Calculated properties

We ran r2SCAN+SOC on Zr3N [P6322] and found that its formation energy is -1.05 eV per atom.